DFT results

Na$_4$RbCsAsP in C2, No. 5; DFT-HSE06; formation energy per atom: -0.37 eV/atom
rutile MoO2 in P42/mnm, (101) surface, 7.8 Å film; vdW-DF2 (remark: doubtful: it includes the strain energy of another functional's geometry); surface energy: 1.29 J m⁻²
CuRuO$_4$ in P2$_1$/c, No. 14; DFT-r2SCAN; formation energy per atom: -0.83 eV/atom
Rb2MgZn2Se4 in C2/m, Cu substituting for Mg, 1 in 4; SevenNet-l3i5 (machine-learned potential); substitution energy E$_{sub}$: 2.69 eV
RuTa$_2$N$_3$ in P$\bar{6}$2m, No. 189; DFT-r2SCAN; density of states N(E) averaged over approximately E$_F$ ± 0.2 eV: 0.362 states/eV per atom
SnKFBr$_2$ in P2$_1$/m, No. 11, neutral F self-interstitial, 30-atom host supercell; rVV10; M$_{tot}$ per cell: 1 μB; max. atomic spin moment m$_s$: 0.137 μB
FeCo4Pd5 in Pmmm; DFT-PBEsol; volumetric mass density: 10.70 g/cm^3; ⟨d$_{NN}$⟩: 2.612 angstrom; a-axis length: 2.632 angstrom; cell length b: 3.686 angstrom; c-axis length: 13.17 angstrom; average nearest-neighbor distance around Pd (CN = 12): 2.624 angstrom
W2S3Se in P3m1, neutral H interstitial, 24-atom cell; DFT-r2SCAN; calculated energy gap between occupied and unoccupied states: 0.000 eV
Mn$_{11}$Si$_5$ in Pm$\bar{3}$m, No. 221, neutral vacancy on the Mn sublattice (next to 8 Mn), supercell size: 32 atoms, chemical potential limit: Si-rich; DFT-r2SCAN; energy of formation: -0.51 eV
InAlGaBP4 in Pm; DFT-HSE06; average nearest-neighbor distance around Al (CN = 4): 2.364 angstrom; average nearest-neighbor distance around Ga (CN = 4): 2.366 angstrom
Hf6Zn7 in R-3m, (10-11) surface, 13.3 Å film; DFT-PBEsol; surface energy: 2.00 J m⁻²
hexagonal SnTi$_3$, Au atom occupying a Sn lattice site, on 1 of 6 sublattice sites; PET-OMAD-S (machine-learned potential); substitution energy E$_{sub}$: 0.54 eV
LiFePO4 in Cmcm, neutral O vacancy (3-fold site), 28-atom cell; DFT-r2SCAN; displacement d$_{max}$ of the most displaced host atom: 0.213 angstrom
SnZrHf$_2$S$_8$ in C2/m, No. 12; rVV10 (remark: without LO-TO splitting); ω$_{max}$(Γ): 320 cm-1
In$_3$Ti in I4/mmm, No. 139; DFT-HSE06 (remark: doubtful: it includes the strain energy of another functional's geometry); formation energy per atom: -0.08 eV/atom
Fe$_4$NbB$_2$, (100) film, roughly 8 angstroms thick, using the ordered phase's crystallographic axes, outermost iron atoms replaced by osmium; DFT-HSE06; calculated E$_{gap}$: 0.00 eV
Zn$_6$NbZr in P4/mmm, No. 123, Ag atom occupying a Zn lattice site (next to 4 Nb and 8 Zn), on 1 of 24 sublattice sites; DFT-HSE06 (remark: doubtful: it includes the strain energy of another functional's geometry); substitution energy E$_{sub}$: 1.06 eV
PtAg3 in Pm-3m, Mo substituting for Pt, 11.1% Mo; PBEsol+DMFT; largest paramagnetic-state d-shell local moment at long times: 3.754 μB; largest unscreened (instantaneous) d-shell local moment: 3.922 μB
YNbN2 in Pnma; r²SCAN+SOC; volume: 12.6 A^3/atom
Sn$_3$Co$_2$RuSc$_3$(10$\bar{1}$0) slab in P$\bar{6}$2m, No. 189, 6.4 Å slab; DFT-r2SCAN; density of states N(E) averaged over approximately E$_F$ ± 0.2 eV: 0.690 states/eV per atom; near-E$_F$ spin polarization: -22.09 %; max. atomic spin moment m$_s$: 1.147 μB
TaMnGe in P-62m, (10-10) surface, 16.7 Å film; HSE12s (remark: doubtful: it includes the strain energy of another functional's geometry); surface energy: 2.46 J m⁻²
Ti3Ni3Ge2Si in P-62m, (10-10) surface, 16.0 Å film; DFT-HSE06 (remark: doubtful: it includes the strain energy of another functional's geometry); surface energy: 2.42 J m⁻²
2H-CuAlO2 in P63/mmc, Tl substituting for Al, 1 in 18; DFT-HSE06; substitution energy E$_{sub}$: 8.45 eV
Y2SbTe in P4/mmm, (110) surface, 15.3 Å film; DFT-r2SCAN; ⟨d$_{NN}$⟩: 3.032 angstrom; slab thickness between the outermost nuclei: 12.74 angstrom; minimum interatomic distance: 2.940 angstrom
Au5In6Sb4 in P1, neutral In-on-Au antisite (site 4 of 5), 30-atom cell, from the pure elements; DFT-HSE06 (remark: doubtful: it includes the strain energy of another functional's geometry); energy of formation: 0.71 eV
Ni$_3$CoSc$_4$(110) slab in P4/mmm, No. 123, 11.0 Å slab; DFT-HSE06; near-E$_F$ spin polarization: 33.62 %; max. atomic spin moment m$_s$: 1.608 μB
MoO3-II in P21/m, Cd substituting for Mo, 1 in 8; DFT-HSE06; calculated energy gap between occupied and unoccupied states: 1.926 eV; M$_{tot}$ per cell: 4 μB; max. atomic spin moment m$_s$: 1.708 μB
two-layer pseudowollastonite (monocalcium silicate), Na atom occupying a Ca lattice site (site 1 of 2), on 1 of 6 sublattice sites; DD-r²SCANH (remark: doubtful: the k-mesh, or the interpolation on it, may be too coarse); calculated largest gap near E$_F$: 7.104 eV; calculated energy gap between occupied and unoccupied states: 0.813 eV
Ga$_2$ZnIr$_4$Fe in P4/mmm, No. 123, neutral antisite Ir on the Ga sublattice (site 1 of 2), 32-atom host supercell; PBEsol+DMFT; largest paramagnetic-state d-shell local moment at long times: 2.925 μB; largest unscreened (instantaneous) d-shell local moment: 3.075 μB
VTiO$_4$ in Pmc2$_1$, No. 26, neutral vacancy on the vanadium sublattice, 24-site supercell, all Δμ = 0 relative to the elemental phases; TM (remark: doubtful: it includes the strain energy of another functional's geometry); energy of formation: 6.24 eV
PbIn$_2$Br$_6$ in R3, No. 146, neutral vacancy on the In sublattice (site 1 of 2), 36-atom host supercell; DFT-r2SCAN; average outward displacement of the defect's nearest neighbors: 0.209 angstrom; displacement d$_{max}$ of the most displaced host atom: 1.165 angstrom
ordered Sn$_{0.5}$Ge$_{0.5}$Te in Pm, No. 6, Pb atom occupying a Ge lattice site (site 2 of 2), on 1 of 8 sublattice sites; HSEsol+SOC; calculated largest gap near E$_F$: 0.456 eV; calculated energy gap between occupied and unoccupied states: 0.456 eV